Simulation summary

ωB97M(2)//PBE0-D3(BJ) run on gas-phase reaction Y(iPr-amd)3 + H2O → Y(OH)(iPr-amd)2 + HiPr-amd, iPr-amd: N,N'-diisopropylacetamidinato (remark: not checked against measurements) finished: ΔrH(298 K) = 55.0 kJ mol⁻¹
CCSD(T)//ωB97X-D3(BJ) run on the gas-phase ligand exchange ZrF4 + Al(CH3)3 → Zr(CH3)F3 + Al(CH3)2F (remark: not checked against measurements) finished: reaction enthalpy ΔH_r (298 K) = 13.8 kJ mol⁻¹
ωB97M(2)//PBE0-D3(BJ) run on the gas-phase reaction CH3CH(CH3)NCHCH3 → CH3CHNCHCH3 + CH3 (remark: not checked against measurements) finished: heat of reaction, ΔH, at 298 K = 329.4 kJ mol⁻¹
ωB97M(2)//PBE0-D3(BJ) run on gas-phase reaction BH2(iBu) → BH + isobutane (remark: not checked against measurements) finished: ΔrH(298 K) = 357.5 kJ mol⁻¹
RPBE//PBE0-D3(BJ) run on gas-phase reaction vtms → SiH(CH3)3 + C2H2, vtms: vinyltrimethylsilane, SiC5H12 (remark: not checked against measurements) finished: heat of reaction, ΔH, at 298 K = 160.2 kJ mol⁻¹
PBE0-D3(BJ)//ωB97X-D3(BJ) run on bimolecular gas-phase exchange HfCl4 + Al(CH3)3 → Hf(CH3)Cl3 + Al(CH3)2Cl (remark: not checked against measurements) finished: reaction enthalpy ΔH_r (298 K) = 12.0 kJ mol⁻¹
PBE0-D3(BJ) run on gas-phase reaction Si(OEt)4 + NH3 → Si(NH2)(OEt)3 + EtOH (remark: not checked against measurements) finished: ΔrH(298 K) = 48.1 kJ mol⁻¹, entropy of reaction at 298 K and 1 bar = 53 J/(mol K)
ωB97M-V//PBE0-D3(BJ) run on gas-phase reaction SiH3N(CH3)2 → SiH2N(CH3)2 + H (remark: not checked against measurements) finished: heat of reaction, ΔH, at 298 K = 374.4 kJ mol⁻¹
ωB97M-V//ωB97X-D3(BJ) run on the gas-phase reaction Hf(CH3O)3Cp + SiH(NH2)3 → HfH(CH3O)2Cp + Si(NH2)3(OCH3), second reactant: a molecular model of a hydride on nitride; surface modeled: silicon nitride (remark: not checked against measurements) finished: reaction enthalpy ΔH_r (298 K) = 27.9 kJ mol⁻¹, reaction Gibbs free energy (T = 100 °C, p = 1 bar) = 29.4 kJ mol⁻¹, reaction Gibbs free energy (T = 200 °C, p = 1 bar) = 29.3 kJ mol⁻¹, reaction Gibbs free energy (T = 300 °C, p = 1 bar) = 29.1 kJ mol⁻¹, reaction Gibbs free energy (T = 400 °C, p = 1 bar) = 28.7 kJ mol⁻¹
CCSD(T)//PBE0-D3(BJ) run on the gas-phase reaction SnH3(iPr) → SnH2 + C3H8 (remark: not checked against measurements) finished: ΔrH(298 K) = 48.1 kJ mol⁻¹
PW6B95-D3(BJ)//ωB97X-D3(BJ) run on the gas-phase protolysis MoH2Cp2 + N2H4 → MoH2(NH2NH)Cp + CpH (remark: the same calculation in ωB97M-V missed its lab check on transition metals' reaction enthalpies) finished: reaction enthalpy ΔH_r (298 K) = 150.1 kJ mol⁻¹
r2SCAN-D4//PBE0-D3(BJ) run on gas-phase reaction CH2CHCHCCCH2 → CH2CHCCCCH2 + H finished: heat of reaction, ΔH, at 298 K = 343.9 kJ mol⁻¹
r2SCAN-D4//PBE0-D3(BJ) run on the gas-phase reaction Sc(Me-amd)3 → Sc(CH3NC(CH2)NCH3)(Me-amd) + HMe-amd, HMe-amd: N,N'-dimethylacetamidine, Me-amd: N,N'-dimethylacetamidinate (remark: not checked against measurements) finished: heat of reaction, ΔH, at 298 K = 263.7 kJ mol⁻¹
ωB97M-V//ωB97X-D3(BJ) run on gas-phase conversion of SiF4 to SiF3OCHO via protonolysis by HCOOH with release of HF finished: reaction enthalpy ΔH_r (298 K) = 54.3 kJ mol⁻¹, reaction Gibbs free energy (T = 100 °C, p = 1 bar) = 55.9 kJ mol⁻¹, reaction Gibbs free energy (T = 200 °C, p = 1 bar) = 56.4 kJ mol⁻¹, reaction Gibbs free energy (T = 300 °C, p = 1 bar) = 56.8 kJ mol⁻¹, reaction Gibbs free energy (T = 400 °C, p = 1 bar) = 57.1 kJ mol⁻¹
rev-vdW-DF2//PBE0-D3(BJ) run on gas-phase reaction SiH3F → SiH2F + H (remark: not checked against measurements) finished: heat of reaction, ΔH, at 298 K = 380.9 kJ mol⁻¹
PBE0-D3(BJ) run on gas-phase reaction PH2(NHtBu) → PH2(NH2) + Me2C=CH2 (remark: not checked against measurements) finished: ΔrH(298 K) = 77.4 kJ mol⁻¹, entropy of reaction at 298 K and 1 bar = 179 J/(mol K)
PBE0-D3(BJ)//ωB97X-D3(BJ) run on gas-phase oxidative addition Ru(tmm)(CO)2 + HI → RuH(tmm)I(CO)2, tmm: trimethylenemethane (remark: the same calculation in ωB97M-V missed its lab check on transition metals' reaction enthalpies; a species has a lower, rearranged form; a species is a high-lying triplet, not what would really form) finished: reaction enthalpy ΔH_r (298 K) = 24.3 kJ mol⁻¹
CCSD(T)//ωB97X-D3(BJ) run on gas-phase reaction MoOF4 + cyclo[OSiH2OSiH2] → MoO(OSiH2OSiH2F)F3, second reactant: a molecular model of a siloxane ring of two Si; surface modeled: silica (remark: not checked against measurements; the new group bends back onto the metal, which a surface may not allow) finished: reaction enthalpy ΔH_r (298 K) = -194.3 kJ mol⁻¹
r2SCAN+rVV10//PBE0-D3(BJ) run on gas-phase reaction Mo(acac)3 → Mo(acac)2 + acac, acac: acetylacetonate (remark: not checked against measurements) finished: heat of reaction, ΔH, at 298 K = 408.8 kJ mol⁻¹
PBE0-D3(BJ)//ωB97X-D3(BJ) run on the gas-phase ligand exchange Rh(Me-amd)(CO)2 + AlH3 → RhH(CO)2 + AlH2(Me-amd), Me-amd: N,N'-dimethylacetamidinate (remark: not checked against measurements) finished: reaction enthalpy ΔH_r (298 K) = -66.9 kJ mol⁻¹
ωB97M(2)//PBE0-D3(BJ) run on the gas-phase reaction AsH2(iBu) → AsH + isobutane (remark: not checked against measurements) finished: ΔrH(298 K) = 126.1 kJ mol⁻¹
PBE0-D3(BJ)//ωB97X-D3(BJ) run on gas-phase reaction SiCl3(CH2CH2CH3) + SiH3NHSiH3 → SiCl2(N(SiH3)2)(CH2CH2CH3) + HCl, second reactant: a molecular model of an imide bridge; surface modeled: silicon nitride (remark: not checked against measurements) finished: reaction enthalpy ΔH_r (298 K) = 14.8 kJ mol⁻¹
optB88-vdW//PBE0-D3(BJ) run on gas-phase reaction CH3CHCHN(CH3)CH3 → HN(CH3)2 + CH3CCH (remark: not checked against measurements) finished: heat of reaction, ΔH, at 298 K = 152.1 kJ mol⁻¹
ωB97M-V//ωB97X-D3(BJ) run on gas-phase addition reaction of MoOF4 with SiH4 giving MoH(SiH3O)F4 (remark: not checked against measurements) finished: reaction enthalpy ΔH_r (298 K) = 40.3 kJ mol⁻¹, reaction Gibbs free energy (T = 100 °C, p = 1 bar) = 90.8 kJ mol⁻¹, reaction Gibbs free energy (T = 200 °C, p = 1 bar) = 104.8 kJ mol⁻¹, reaction Gibbs free energy (T = 300 °C, p = 1 bar) = 118.8 kJ mol⁻¹, reaction Gibbs free energy (T = 400 °C, p = 1 bar) = 132.6 kJ mol⁻¹
ωB97M(2)//PBE0-D3(BJ) run on gas-phase reaction CH3CHNH → CH3CN + H2 (remark: not checked against measurements) finished: heat of reaction, ΔH, at 298 K = 33.7 kJ mol⁻¹
PW6B95-D3(BJ)//ωB97X-D3(BJ) run on bimolecular gas-phase exchange AlH(CH3)2 + Zn(C2H5)2 → Al(C2H5)(CH3)2 + ZnH(C2H5) (remark: not checked against measurements) finished: reaction enthalpy ΔH_r (298 K) = -18.4 kJ mol⁻¹
PBE0-D3(BJ)//ωB97X-D3(BJ) run on gas-phase reaction Si(CH3)3(N(CH3)2) + SiF(OH)(OSiH3)2 → Si(CH3)3(OSiF(OSiH3)2) + HN(CH3)2, second reactant: a molecular model of a silanol beside a fluoride; surface modeled: silica (remark: not checked against measurements) finished: reaction enthalpy ΔH_r (298 K) = -74.4 kJ mol⁻¹
ωB97M-V//PBE0-D3(BJ) run on the gas-phase reaction SiMe2(OMe)2 + NH3 → SiMe(NH2)(OMe)2 + CH4 finished: ΔrH(298 K) = -65.5 kJ mol⁻¹, ΔG (298 K, 1 bar) = -66 kJ mol⁻¹, ΔG (500 K, 1 bar) = -66 kJ mol⁻¹, ΔG (700 K, 1 bar) = -66 kJ mol⁻¹
r2SCAN-D4//PBE0-D3(BJ) run on the gas-phase reaction SiMe3(NEtMe) → SiHMe3 + MeN=CHMe (remark: not checked against measurements) finished: ΔrH(298 K) = 124.8 kJ mol⁻¹
PBE0-D3(BJ) run on gas-phase reaction SiF3(NEtMe) → SiHF3 + MeN=CHMe (remark: not checked against measurements) finished: ΔrH(298 K) = 156.0 kJ mol⁻¹, entropy of reaction at 298 K and 1 bar = 161 J/(mol K)
r2SCAN-D4//PBE0-D3(BJ) run on gas-phase reaction AlH2(iPr) → AlH + C3H8 (remark: not checked against measurements) finished: ΔrH(298 K) = 111.3 kJ mol⁻¹
r2SCAN-D4//ωB97X-D3(BJ) run on gas-phase silylation reaction SnCl2 + SiH4 → Sn(SiH3)Cl + HCl (remark: not checked against measurements) finished: reaction enthalpy ΔH_r (298 K) = 137.8 kJ mol⁻¹